Computed values

At the HSE06 ΔSCF on r²SCAN geometries level, a Ga atom (neighbours O at 1.88, 1.91, 1.98 and 1.99 Å; H at 1.69 Å; nearest metal Ga at 2.89 Å; 1.69 Å from the defect) at an O vacancy with one H 4.3 Å away (charge -1; as H on metal; the missing O was bonded to 1 In and 2 Ga; the metals nearest to the vacant site are Ga at 1.6 Å, Ga at 1.7 Å, In at 1.8 Å, Ga at 2.7 Å and Ga at 4.2 Å) in amorphous indium-gallium oxide (1:1 In:Ga) (remark: not checked against measurements; a learned potential made the glass; metals trap two of the electrons, and in HSE06 such forms are almost never as stable as charge +1; without the cell's charged background, about 0.2 eV higher per unit of positive charge) shows a core-level Ga 2p binding-energy shift (relative to its element's mean in the defect-free film) of -0.04 eV. At the LAK ΔSCF on r²SCAN geometries level, a Ga atom (neighbours O at 1.81, 1.83, 1.84 and 1.86 Å; nearest metal Ga at 3.01 Å; 2.16 Å from the defect) at interstitial H (charge +1; as a hydroxyl; nearest metals Ga at 2.2 Å, Ga at 2.5 Å, In at 2.6 Å, Ga at 2.8 Å and Ga at 3.0 Å) in amorphous indium-gallium oxide (1:5 In:Ga) (remark: not checked against measurements; a learned potential made the glass; without the cell's charged background, about 0.2 eV higher per unit of positive charge) shows a core-level Ga 2p binding-energy shift (relative to its element's mean in the defect-free film) of -0.03 eV. At the r²SCAN ΔSCF level, a Ga atom (with a share of the trapped electrons; neighbours O at 1.87, 1.89 and 1.99 Å; nearest metal Zn at 2.40 Å; 1.77 Å from the defect) at an O vacancy with one H 3.8 Å away (charge -1; as H on metal; the missing O was bonded to 2 Ga and 1 Zn; the metals nearest to the vacant site are Zn at 1.7 Å, Ga at 1.8 Å, Zn at 2.1 Å, Zn at 2.4 Å and Zn at 2.8 Å) in amorphous gallium-zinc oxide (1:2 Ga:Zn) (remark: not checked against measurements; a learned potential made the glass; metals trap two of the electrons, and in HSE06 such forms are almost never as stable as charge +1; without the cell's charged background, about 0.2 eV higher per unit of positive charge) shows a core-level Ga 2p binding-energy shift (relative to its element's mean in the defect-free film) of -0.41 eV. According to LAK ΔSCF on r²SCAN geometries, a Ga atom (with a share of the trapped electrons; neighbours O at 1.84, 1.89 and 2.00 Å; nearest metal Ga at 2.47 Å; 1.57 Å from the defect) at an O vacancy (charge 0; the missing O was bonded to 2 Ga; nearest metals Ga at 1.6 Å, Ga at 1.7 Å, Ga at 2.6 Å, In at 3.3 Å and In at 3.5 Å) in amorphous In-Ga oxide (In:Ga = 1:2) (remark: not checked against measurements; a learned potential made the glass) has a core-level Ga 2p binding-energy shift (relative to its element's mean in the defect-free film) of -0.30 eV. At the HSE06 ΔSCF on r²SCAN geometries level, a Ga atom (neighbours O at 1.88, 1.92, 1.93 and 1.98 Å; H at 1.66 Å; nearest metal Ga at 2.80 Å; 1.66 Å from the defect) at interstitial H (charge -1; as H on metal; nearest metals Ga at 1.7 Å, Ga at 1.9 Å, Ga at 2.7 Å, Ga at 3.3 Å and Ga at 3.4 Å) in amorphous gallium-zinc oxide (5:1 Ga:Zn) (remark: not checked against measurements; a learned potential made the glass; usually not the lowest form at this charge; without the cell's charged background, about 0.2 eV higher per unit of positive charge) shows a core-level Ga 2p binding-energy shift (relative to its element's mean in the defect-free film) of -0.31 eV. According to r²SCAN ΔSCF, a Ga atom (neighbours O at 1.84, 1.86 and 1.94 Å; H at 1.58 Å; nearest metal Ga at 3.09 Å; 1.58 Å from the defect) at an O vacancy holding one H (charge +1; as H on metal; the missing O was bonded to 2 Ga and 1 Zn; nearest metals Ga at 1.7 Å, Ga at 2.2 Å, Zn at 2.7 Å, Ga at 2.9 Å and Ga at 3.5 Å) in a-InGaZnO (In:Ga:Zn = 1:4:1) (remark: not checked against measurements; a learned potential made the glass; without the cell's charged background, about 0.2 eV higher per unit of positive charge) has a core-level Ga 2p binding-energy shift (relative to its element's mean in the defect-free film) of 0.14 eV. At the PBEsol ΔSCF on HSE06 geometries level, a Ga atom (bonded to 3 N at 1.92 to 2.01 Å and 1 O at 2.06 Å; 1.6 Å from the defect's centre; 0.7 Å into the Al0.25Ga0.75N from the interface at the metal face (0001) of Al0.25Ga0.75N) at a Ga dangling bond (backed by three N) with added F (charge 0; at the interface at the metal face (0001) of Al0.25Ga0.75N) in a stack of SiO2 on the polar faces of Al0.25Ga0.75N (remark: atoms' shifts narrowly missed their lab check; one small model of the interface; the passivant doesn't stay bonded at the defect; the defect has rebonded away from its first site) shows a core-level Ga 2p binding-energy shift (relative to the mean line inside the Al0.25Ga0.75N without the defect) of 0.61 eV, an initial-state part of the Ga 2p shift (relative to the mean line inside the Al0.25Ga0.75N without the defect) of 0.37 eV and a final-state (screening) part of the Ga 2p shift (relative to the mean line inside the Al0.25Ga0.75N without the defect) of 0.24 eV. At the r²SCAN ΔSCF level, a Ga atom (with a share of the trapped electrons; neighbours O at 1.88, 1.93 and 1.94 Å; nearest metal Zn at 2.40 Å; 1.53 Å from the defect) at an O vacancy with one H 3.6 Å away (charge -1; as H on metal; the missing O was bonded to 2 In and 1 Zn; the metals nearest to the vacant site are Zn at 1.4 Å, Ga at 1.5 Å, In at 2.4 Å, Zn at 2.9 Å and Zn at 3.5 Å) in amorphous InGaZnO4 (cooled at 3 K/ps) (remark: not checked against measurements; a learned potential made the glass; metals trap two of the electrons, and in HSE06 such forms are almost never as stable as charge +1; without the cell's charged background, about 0.2 eV higher per unit of positive charge) shows a core-level Ga 2p binding-energy shift (relative to its element's mean in the defect-free film) of -0.37 eV. According to HSE06 ΔSCF on r²SCAN geometries, As-site Te adjacent to a missing Ga atom in ZB GaAs (charge -2, atom: Ga with 3 As at 2.44 to 2.45 Å and 1 Te at 2.63 Å, 2.6 Å from the defect) (remark: such values missed their lab check, which had only other elements; one k-point can split like atoms by about 0.3 eV) has a core-level Ga 2p binding-energy shift (relative to the perfect crystal) of -0.31 eV. At the LAK ΔSCF on r²SCAN geometries level, a Ga atom (neighbours O at 1.86, 1.89, 1.93, 2.00 and 2.01 Å; nearest metal Ga at 2.76 Å; 3.6 Å from the defect) at an O vacancy (charge +2; the missing O was bonded to 3 Ga; nearest metals Ga at 1.6 Å, Ga at 2.0 Å, Ga at 2.1 Å, Ga at 3.6 Å and Ga at 3.6 Å) in amorphous Ga2O3 (remark: not checked against measurements; a learned potential made the glass; includes a lasting rearrangement of the glass; without the cell's charged background, about 0.2 eV higher per unit of positive charge) shows a core-level Ga 2p binding-energy shift (relative to its element's mean in the defect-free film) of 0.15 eV. At the r²SCAN ΔSCF level, Ga on Zr's site next to Ga on Zr's site in monoclinic ZrO2 (P21/c) (charge 0, atom: Ga with 5 O at 1.88 to 2.35 Å, part of the defect) (remark: such values missed their lab check, which had only other elements) shows a core-level Ga 2p binding-energy shift (relative to Ga on Zr's site at charge -1) of 0.45 eV, an initial-state part of the Ga 2p shift (relative to Ga on Zr's site at charge -1) of 0.42 eV and a final-state (screening) part of the Ga 2p shift (relative to Ga on Zr's site at charge -1) of 0.03 eV. At the r²SCAN ΔSCF level, a Ga atom (neighbours O at 1.91, 1.91, 1.99, 2.06 and 2.12 Å; H at 1.88 Å; nearest metal Zn at 2.86 Å; 1.88 Å from the defect) at interstitial H (charge -1; as H on metal; nearest metals In at 1.9 Å, Ga at 1.9 Å, Zn at 2.0 Å, Ga at 3.1 Å and Ga at 3.3 Å) in a-InGaZnO (In:Ga:Zn = 1:3:2) (remark: not checked against measurements; a learned potential made the glass; usually not the lowest form at this charge; without the cell's charged background, about 0.2 eV higher per unit of positive charge) shows a core-level Ga 2p binding-energy shift (relative to its element's mean in the defect-free film) of -0.27 eV.